CsNbMoTe₄ (Pbcm), temperature: 600, bands: hse06, carriers: holes, doping: 19 by AMSET without the carriers' screening of phonons (r²SCAN's bands fitted to HSE06's, with spin-orbit coupling) -> p-type carrier mobility at 600 K computed with AMSET 12 cm2/V·s, hole mobility μh at 600 K along the second-highest-mobility axis (AMSET) 17 cm2/V·s, relative contribution of polar optical phonons to hole scattering in the pure crystal at 600 K 95 %, polar optical phonon scattering rate of holes in the pure crystal at 600 K 153.8 per ps, AMSET carrier mobility at a p-type doping level of 10¹⁹ cm⁻³ and T = 600 K 11 cm2/V·s, electrical conductivity σ computed with AMSET for 10¹⁹ cm⁻³ hole doping at 600 K 18 S/cm
In₄Te₂S (Pnnm), temperature: 600, bands: hse06, carriers: holes, doping: 19 by AMSET without the carriers' screening of phonons (r²SCAN's bands fitted to HSE06's, with spin-orbit coupling) -> p-type carrier mobility at 600 K computed with AMSET 16 cm2/V·s, hole mobility μh at 600 K along the second-highest-mobility axis (AMSET) 17 cm2/V·s, relative contribution of polar optical phonons to hole scattering in the pure crystal at 600 K 86 %, polar optical phonon scattering rate of holes in the pure crystal at 600 K 166.8 per ps, AMSET carrier mobility at a p-type doping level of 10¹⁹ cm⁻³ and T = 600 K 15 cm2/V·s, electrical conductivity σ computed with AMSET for 10¹⁹ cm⁻³ hole doping at 600 K 24 S/cm
CuAgAsP₃ (P2₁/c), temperature: 600, bands: hse06, carriers: holes, doping: 19 by AMSET without the carriers' screening of phonons (r²SCAN's bands fitted to HSE06's, with spin-orbit coupling) -> p-type carrier mobility at 600 K computed with AMSET 280 cm2/V·s, hole mobility μh at 600 K along the second-highest-mobility axis (AMSET) 309 cm2/V·s, relative contribution of polar optical phonons to hole scattering in the pure crystal at 600 K 80 %, polar optical phonon scattering rate of holes in the pure crystal at 600 K 10.7 per ps, AMSET carrier mobility at a p-type doping level of 10¹⁹ cm⁻³ and T = 600 K 156 cm2/V·s, electrical conductivity σ computed with AMSET for 10¹⁹ cm⁻³ hole doping at 600 K 249 S/cm
CdZnSbAs (P2₁/c) by AMSET without the carriers' screening of phonons (r²SCAN's bands fitted to HSE06's, with spin-orbit coupling) -> p-type carrier mobility at 600 K computed with AMSET 71 cm2/V·s, maximum p-type power factor at 600 K from AMSET 25.6 μW/(cm K²), p-type Seebeck coefficient S (10¹⁹ cm⁻³, 600 K, AMSET) 335 uV/K, figure of merit zT at 600 K and optimal hole doping, using an assumed value of κl 0.80, hole mobility μh at 600 K along the second-highest-mobility axis (AMSET) 69 cm2/V·s, polar optical phonon scattering rate of holes in the pure crystal at 600 K 51.1 per ps
TlCu2VTe4 (Cc), temperature: 600, bands: hse06, carriers: holes, doping: 19 by AMSET without the carriers' screening of phonons (r²SCAN's bands fitted to HSE06's, with spin-orbit coupling) -> p-type carrier mobility at 600 K computed with AMSET 10 cm2/V·s, hole mobility μh at 600 K along the second-highest-mobility axis (AMSET) 12 cm2/V·s, relative contribution of polar optical phonons to hole scattering in the pure crystal at 600 K 96 %, polar optical phonon scattering rate of holes in the pure crystal at 600 K 184.8 per ps, AMSET carrier mobility at a p-type doping level of 10¹⁹ cm⁻³ and T = 600 K 9 cm2/V·s, electrical conductivity σ computed with AMSET for 10¹⁹ cm⁻³ hole doping at 600 K 15 S/cm
ScAsTe₃ (Pnma), temperature: 600, bands: hse06, carriers: holes, doping: 19 by AMSET without the carriers' screening of phonons (r²SCAN's bands fitted to HSE06's, with spin-orbit coupling) -> p-type carrier mobility at 600 K computed with AMSET 12 cm2/V·s, hole mobility μh at 600 K along the second-highest-mobility axis (AMSET) 13 cm2/V·s, relative contribution of polar optical phonons to hole scattering in the pure crystal at 600 K 94 %, polar optical phonon scattering rate of holes in the pure crystal at 600 K 159.7 per ps, AMSET carrier mobility at a p-type doping level of 10¹⁹ cm⁻³ and T = 600 K 11 cm2/V·s, electrical conductivity σ computed with AMSET for 10¹⁹ cm⁻³ hole doping at 600 K 18 S/cm
InWO₄ (C2/m), temperature: 600, bands: hse06, carriers: holes, doping: 19 by AMSET without the carriers' screening of phonons (r²SCAN's bands fitted to HSE06's, with spin-orbit coupling) -> p-type carrier mobility at 600 K computed with AMSET 2 cm2/V·s, hole mobility μh at 600 K along the second-highest-mobility axis (AMSET) 1 cm2/V·s, relative contribution of polar optical phonons to hole scattering in the pure crystal at 600 K 98 %, polar optical phonon scattering rate of holes in the pure crystal at 600 K 411.6 per ps, AMSET carrier mobility at a p-type doping level of 10¹⁹ cm⁻³ and T = 600 K 2 cm2/V·s, electrical conductivity σ computed with AMSET for 10¹⁹ cm⁻³ hole doping at 600 K 3 S/cm
Cu2ZnIn2S5 (Cm) by AMSET without the carriers' screening of phonons (r²SCAN's bands fitted to HSE06's, with spin-orbit coupling) -> p-type carrier mobility at 600 K computed with AMSET 14 cm2/V·s, maximum p-type power factor at 600 K from AMSET 6.7 μW/(cm K²), p-type Seebeck coefficient S (10¹⁹ cm⁻³, 600 K, AMSET) 392 uV/K, figure of merit zT at 600 K and optimal hole doping, using an assumed value of κl 0.34, hole mobility μh at 600 K along the second-highest-mobility axis (AMSET) 8 cm2/V·s, polar optical phonon scattering rate of holes in the pure crystal at 600 K 135.4 per ps